According to DFT-PBEsol, a (001) film of TiTa2Ge6 (about 14 Å thick ({0001} on the underlying hexagonal axes), with Zr for the outermost Ta) has a work function Φ of 3.62 eV.
At the r²SCAN+rVV10 level, manganese gallium oxide(110) in C2/m (5.7 Å film) (remark: not the ground state) shows an ionization potential of 4.64 eV.